Computed values

A (11-20) slab of potassium platinum carbide (K2PtC2) (P-3m1) (12.7 Å film) was studied in r2SCAN, where its average nearest-neighbour interatomic distance equals 2.048 Å, its distance between the top and bottom atomic planes of the slab equals 10.16 Å and its shortest interatomic distance d_min equals 1.261 Å.

ordered FeS0.5Se0.5 (P4mm) was studied in LDA (remark: doubtful: it includes the strain energy of another functional's geometry), where its formation enthalpy equals -0.46 eV/atom.

ordered Hf0.5Ti0.5C(10-10) surface (R-3m) (4.6 Å film) was studied in LDA (remark: doubtful: it includes the strain energy of another functional's geometry), where its surface formation energy equals 4.61 J/m2.

TiNb (Cmmm) was studied in SevenNet-0 (machine-learned potential), where its V/N equals 17.7 A^3/atom.